formula & case & functional & remark & result \\
\hline
an isolated pair of neutral Sc and As atoms & lowest electronic state found, head-on collision, by centre-of-mass energy & scalar-relativistic ωB97M-V & not checked against measurements & closest-approach distance at 1000 eV 0.533 Å; closest-approach distance at 3000 eV 0.368 Å \\
isolated Co⁰–Br⁰ atom pair & collision: head-on, energy: CM frame, electronic state: lowest found & scalar-relativistic r2SCAN & not checked against measurements & closest-approach distance at 300 eV 0.793 Å; closest-approach distance at 1000 eV 0.570 Å; closest-approach distance at 3000 eV 0.3961 Å \\